First-principles data

HSE06 predicts that Ta3Ni [P4/mmm] (remark: without LO-TO splitting) has a highest zone-center phonon of 172 cm⁻¹.
vdW-DF3-opt1 gives tetragonal tungsten(VI) oxide [P4/nmm] (applied [001]–[110] shear of +3%) (remark: without LO-TO splitting) a highest zone-center phonon of 1038 cm⁻¹.
PBEsol gives In2BiSbS6 [Pmn21] (ε_biax = +1.5% in the (100) plane) (remark: without LO-TO splitting) a highest zone-center phonon of 305 cm⁻¹.
HSE06 predicts that Ti3Mn [Immm] (at 3 GPa) (remark: without LO-TO splitting) has a highest zone-center phonon of 308 cm⁻¹.
r2SCAN gives CdHgZn2Se4 [P3m1] (under an applied pressure of 2 GPa) (remark: without LO-TO splitting) a highest zone-center phonon of 236 cm⁻¹.
HSE06 gives PdNiGe [P4/nmm] (remark: without LO-TO splitting) a highest zone-center phonon of 298 cm⁻¹.
r2SCAN+D3(BJ) gives Ga2TeS [P63mc] (at 1 GPa) (remark: without LO-TO splitting) a highest zone-center phonon of 319 cm⁻¹.
WC gives Ga2AlP2As [I-4m2] (remark: without LO-TO splitting) a highest zone-center phonon of 432 cm⁻¹.
r2SCAN gives CoNi3Ga4Ge4 [I-42m] (-1.2% uniaxial strain along [110]) (remark: without LO-TO splitting) a highest zone-center phonon of 270 cm⁻¹.
EAM (force field) predicts that TaPd6Al [P4/mmm] (remark: without LO-TO splitting) has a highest zone-center phonon of 264 cm⁻¹.
PBEsol gives Ta5Ni2 [I4/mmm] (remark: without LO-TO splitting) a highest zone-center phonon of 219 cm⁻¹.
PBEsol predicts that NaBeAs [P-6m2] (with the lattice vectors of NaBeP) (remark: without LO-TO splitting) has a highest zone-center phonon of 682 cm⁻¹.
PBEsol gives Ti2PtCuAl4 [Amm2] (remark: without LO-TO splitting) a highest zone-center phonon of 416 cm⁻¹.
LDA gives Mo2WAl [P4/mmm] (remark: without LO-TO splitting) a highest zone-center phonon of 336 cm⁻¹.
HSE06 gives Cu3GeN [Pm-3m] (remark: without LO-TO splitting) a highest zone-center phonon of 481 cm⁻¹.
r2SCAN predicts that Pt2NiAl3 [R3m] (ε_biax = +1% in the (11-20) plane) (remark: without LO-TO splitting) has a highest zone-center phonon of 322 cm⁻¹.
rev-vdW-DF2 gives Pb4SnTe5 [R-3m] (ε_biax = -3% in the (0001) plane) (remark: without LO-TO splitting) a highest zone-center phonon of 129 cm⁻¹.
MACE-MPA-0 (machine-learned potential) predicts that tetragonal perovskite SRO [I4/mcm] (uniaxial strain ε = +2% along [001]) (remark: without LO-TO splitting) has a highest zone-center phonon of 594 cm⁻¹.
PBEsol gives Ti3WIr2 [P4/mmm] (remark: without LO-TO splitting) a highest zone-center phonon of 302 cm⁻¹.
When unstrained PtCoO2 (delafossite, R-3m) is measured, the highest zone-centre phonon is 728 cm⁻¹ (A1g, highest of Raman-active modes only, Raman scattering). HSE06 predicts that delafossite PtCoO2 (ε_biax = +1.5% in the (10-10) plane) (remark: without LO-TO splitting) has a highest zone-center phonon of 739 cm⁻¹.
PET-OMAD-S (machine-learned potential) gives In3AlNSb3 [Amm2] (applied [010]–[001] shear of +1.5%) (remark: without LO-TO splitting) a highest zone-center phonon of 446 cm⁻¹.
EAM (force field) predicts that Ta3TiMo2 [P4/mmm] (remark: without LO-TO splitting) has a highest zone-center phonon of 241 cm⁻¹.
LDA gives titanium mononitride (remark: without LO-TO splitting) a highest zone-center phonon of 554 cm⁻¹.
PET-OMat-S (machine-learned potential) gives SrLiBi [I41md] (remark: without LO-TO splitting) a highest zone-center phonon of 366 cm⁻¹.